Simulation summary

* Sn_Ga-H complex near the a-Al2O3/a-InGaZnO4 interface, 2.5 Å into the a-InGaZnO4 from interface 2: r2SCAN (remark: one site in one model; includes a wider rearrangement of the stack; not checked against measurements) binding energy (positive if bound) relative to interstitial H 4.7 Å into the amorphous InGaZnO4 (Fermi level at the VBM of amorphous InGaZnO4) -0.59 eV, binding energy (positive if bound) relative to interstitial H 4.7 Å into the amorphous InGaZnO4 (Fermi level at mid-gap of amorphous InGaZnO4) -0.59 eV, binding energy (positive if bound) relative to interstitial H 4.7 Å into the amorphous InGaZnO4 (Fermi level at the CBM of amorphous InGaZnO4) -0.59 eV